crystal & symmetry & case & functional & remark & result & expt. \\
\hline
zirconium silicate & F$\bar{4}$3m & - & PBEsol & - & density ρ 2.167 g/cm^3; ⟨d$_{NN}$⟩ 1.682 Å; lattice constant a 8.252 Å; Zr-site bond length averaged over the 4 nearest neighbours 1.944 Å & ZrSiO4 (zircon, I41/amd): density 4.68 g/cm³ (theoretical density) \\
B4 magnesium sulfide & - & (0001) in-plane biaxial strain of -0.8% & PBE0@PBE & - & calculated band gap E$_{g}$ 5.29 eV & - \\
Mo$_{2}$S$_{3}$Se & Pmm2 & - & HSE06 & - & calculated E$_{g}$ (direct) 1.698 eV & - \\
Hg$_{2}$MgS$_{2}$Se & P3m1 & - & HSEsol & - & calculated E$_{g}$ (direct) 0.679 eV & - \\
Cu7Zn & P2/m & +1.6% biaxial strain in the (001) plane, other dimensions held & PBE & - & total DOS at the Fermi energy 0.285 states/eV per atom; E$_{strained}$ − E$_{unstrained}$ 5.357 meV/atom; average of the two in-plane principal stresses (tension taken as positive) 4.514 GPa & - \\
MgNb3 & Pm-3n & - & PBE & - & near-Fermi-level density of states (DOS, window half-width ≈ 0.2 eV) 1.503 states/eV per atom & - \\
CoGeTi & P$\bar{6}$2m & - & PBEsol & - & calculated band gap E$_{g}$ 0.00 eV & - \\
InF3 & Pm-3m & - & PBEsol & - & density ρ 4.033 g/cm^3; ⟨d$_{NN}$⟩ 2.068 Å; lattice constant a 4.136 Å; min. NN distance for In 2.068 Å & InF3 (hexagonal, R-3c): density 4.39 g/cm³ (298 K) \\
Hf$_{3}$Se$_{2}$TaTe$_{6}$ & P3m1 & - & rev-vdW-DF2 & - & density ρ 8.091 g/cm^3; ⟨d$_{NN}$⟩ 2.806 Å; lattice constant a 3.773 Å; length of lattice vector c 27.31 Å; Ta-site bond length averaged over the 6 nearest neighbours 2.753 Å & - \\
InGaSn2O6 & R3 & - & PBE & - & orientationally averaged effective hole mass (harmonic average) 1.950 mₑ & - \\
AlN$_{3}$ScY & Pm & - & PBEsol & - & calculated E$_{g}$ (direct) 0.533 eV & - \\
Al$_{7}$Co$_{2}$Cu$_{3}$Ru$_{2}$ & P4mm & - & PBE & - & ΔE$_{f}$ -0.45 eV atom⁻¹ & - \\
Na2YAuCl6 & Fm-3m & at 6 GPa & PBE & - & mean atomic volume 26.0 A^3/atom & - \\
Sr2CuWO6 & I4/m & - & AM05 & - & net magnetic moment μ 0.08 μB per atom & - \\
IInMgSe$_{2}$ & P2/m & - & PET-OMat-S+D3(BJ) (machine-learned potential) & without LO-TO splitting & highest optical phonon frequency at Γ 303 cm^-1 & - \\
MoNb$_{2}$S$_{8}$V & Pm & - & PBE & doubtful: it includes the strain energy of another functional's geometry & ΔE$_{f}$ -0.75 eV atom⁻¹ & - \\
AuIn$_{2}$SbSn$_{2}$ & R3m & - & PET-MAD-S 1.6 (machine-learned potential) & - & ΔE$_{f}$ -0.02 eV atom⁻¹ & - \\
B$_{6}$Cr$_{21}$Mo$_{2}$ & Fm$\bar{3}$m & - & PBE & - & ΔE$_{f}$ -0.14 eV atom⁻¹ & - \\
AlAs$_{2}$Ga$_{2}$Sb & P3m1 & (10$\bar{1}$0) in-plane biaxial strain of +1% & PW91 & doubtful: it includes the strain energy of another functional's geometry & E$_{strained}$ − E$_{unstrained}$ -3.403 meV/atom & - \\
MgOTe & R3 & - & PBE+D3(BJ) & - & mean atomic volume 16.8 A^3/atom & - \\
LiPb$_{2}$Zr & P4/nmm & using the ZrCuPb$_{2}$ cell parameters & vdW-DF-cx & - & near-Fermi-level density of states (DOS, window half-width ≈ 0.2 eV) 0.537 states/eV per atom & - \\
ScInN2 & Pmm2 & +1.5% biaxial strain in the (001) plane & MACE-MPA-0 (machine-learned potential) & - & mean atomic volume 12.5 A^3/atom & - \\
MgMn6Sn6 & P6/mmm & spins ferromagnetic & PBE & - & mean atomic volume 17.7 A^3/atom & - \\
F$_{8}$Na$_{5}$Ni & C2/m & - & PBE+U & - & ΔE$_{f}$ -2.68 eV atom⁻¹ & - \\
CdFe$_{4}$GeMn$_{2}$ & R$\bar{3}$m & - & TPSS & - & near-Fermi-level density of states (DOS, window half-width ≈ 0.2 eV) 1.246 states/eV per atom; spin polarization near E$_{F}$ -7.98 %; maximum local spin moment 2.008 Bohr magnetons & - \\
GeO$_{8}$Si$_{2}$Zr & P2/m & (100) in-plane biaxial strain of +2% & PBE0@PBE & - & calculated band gap E$_{g}$ 4.24 eV & - \\
Al$_{2}$NiRh & C2/m & - & PBE & - & near-Fermi-level density of states (DOS, window half-width ≈ 0.2 eV) 0.577 states/eV per atom; mean Fermi velocity ⟨v$_{F}$⟩ 4.322 10⁵ m/s & - \\
AsNb$_{3}$P$_{2}$ & Imm2 & - & PET-OMat-S (machine-learned potential) & - & bulk modulus B$_{0}$ 174 GPa & - \\
TiGe2O6 & C2 & -1% biaxial strain in the (010) plane & SevenNet-l3i5 (machine-learned potential) & - & E$_{strained}$ − E$_{unstrained}$ 0.589 meV/atom; average of the two in-plane principal stresses (tension taken as positive) -0.572 GPa & - \\
AgLi$_{3}$ & Fm$\bar{3}$m & - & PET-MAD-S 1.6 (machine-learned potential) & - & G$_{VRH}$ 8.48 GPa; isotropic Young's modulus in the Voigt–Reuss–Hill (VRH) scheme 22.90 GPa; second-order elastic constant C$_{11}$ 27.83 GPa; second-order elastic constant C$_{12}$ 24.36 GPa; second-order elastic constant C$_{44}$ 20.70 GPa; Poisson's ratio from the Hill-averaged bulk and shear moduli 0.350 & - \\
ceria (CeO2) & Fm-3m & +1.5% shear strain between [110] and [001] & PBE & - & E$_{strained}$ − E$_{unstrained}$ 0.454 meV/atom; shear stress component 0.742 GPa & - \\
thulium & P6$_{3}$/mmc & - & r²SCAN & - & net magnetic moment μ 1.10 μB per atom & saturation moment per atom 7.14 μB \\